[transition-state theory on HSE06-D3(BJ)//r2SCAN+rVV10] amorphous SiO2 with 4.1 OH per 100 Å² of surface, acetic acid adsorbed, 1.45 nm² cell, gas at 10 Pa (remark: not checked against measurements; one patch of a glass that a learned potential made; the slab has a lower form): log10 of the fractional coverage of physisorbed or chemisorbed intact molecules in equilibrium with the gas at 250 °C, not counting reactions = -3.5
[transition-state theory on r2SCAN+rVV10] amorphous Si3N4 with 4.3 NH2 and 4.3 NH per nm², MoCl5 adsorbed on a full inhibitor layer of 1,2,4-triazole (bound by triazole + NH2* → C2H2N3* + NH3; 3.4 per nm²), 1.16 nm² cell, gas at 10 Pa (remark: not checked against measurements; one patch of a glass that a learned potential made; the slab has a lower form; with estimated vibrations): log10 of the fractional coverage of physisorbed or chemisorbed intact molecules in equilibrium with the gas at 400 °C, not counting reactions = -3.9
[transition-state theory on rev-vdW-DF2//r2SCAN+rVV10] TiN(100) (clean surface), H2O adsorbed on a full inhibitor layer of aniline (bound by aniline → C6H6N* + ½ H2; 4.5 per nm²), 1.78 nm² cell, gas at 10 Pa (remark: r2SCAN+rVV10 missed its lab check on layers' densities and losses): log10 of the fractional coverage of physisorbed or chemisorbed intact molecules in equilibrium with the gas at 250 °C, not counting reactions = -2.2
[transition-state theory on r2SCAN+rVV10] bare W(110), HfCl4 adsorbed on a full inhibitor layer of butylphosphonic acid (bound by BuPO3H2 → PC4H10O3* + ½ H2; 5.4 per nm²), 1.48 nm² cell, gas at 10 Pa (remark: not checked against measurements; the reference layer relaxed to a lower form; with estimated vibrations): log10 of the fractional coverage of physisorbed or chemisorbed intact molecules in equilibrium with the gas at 250 °C, not counting reactions = -9.1